Sn2Mn2Ca5Te3 in I4/mmm | DFT (r2SCAN) | volume per atom: 29.0 Å^3/atom